We ran rev-vdW-DF2 on the band of the Si-O stretch of OH bonded to Hf and Si (one mode per cell) at the reacting site before the step (O)2HfCl2* + H2O → (O)2HfCl(OH)* + HCl (earlier: HfCl4 binds at O-H and loses Cl as HCl, then the grafted group loses Cl as HCl to another O-H) on a-SiO2 (4.1 OH/nm²) (cell covering 1.5 square nanometres) (remark: not checked against measurements; one small patch, and a learned potential made the glass) and found that its infrared intensity (per cell, field normal to the surface) is 35 km/mol.